With r²SCAN, we obtain for orthorhombic Co6Zn3SnPb2 [Immm, No. 71] a mean bond length at the Pb site for 8-fold coordination of 2.636 Å.